cubic rhodium aluminide (RhAl) (Pm-3m, No. 221) was studied in DFT-r2SCAN, where its mean Bader charge of Rh equals -2.15 e and its mean Bader charge of Al equals 2.15 e.